RPBE//rev-vdW-DF2 run on Mo(C6H6)(CO)3* → Mo(CO)3* + C6H6* on Mo(110) (remark: it probably has a faster way to split; only an estimate, as no saddle converged) finished: activation energy (E_a) relative to the adsorbed reactant state = 1.12 eV, transition-state energy relative to the gas-phase reactant = -1.55 eV
optB88-vdW//rev-vdW-DF2 run on BF3* → BF2* + F* on Ir(111) (remark: the same calculation in rev-vdW-DF2 missed its lab check) finished: activation energy (E_a) relative to the adsorbed reactant state = 0.83 eV, transition-state energy relative to the gas-phase reactant = 0.55 eV
RPBE//rev-vdW-DF2 run on CH3NHC* → CH3NC* + H* on Ru(0001) finished: activation energy (E_a) relative to the adsorbed reactant state = 1.17 eV
r2SCAN+rVV10//rev-vdW-DF2 run on CH3N(CH3)CH2C(CH2)O* → CH3N(CH2)CH2C(CH2)O* + H* on Cu(111) (remark: the same calculation in rev-vdW-DF2 missed its lab check) finished: activation energy (E_a) relative to the adsorbed reactant state = 1.44 eV
RPBE//rev-vdW-DF2 run on step with initial state CN* and final state C* + N* on Rh (211) finished: activation energy (E_a) relative to the adsorbed reactant state = 1.57 eV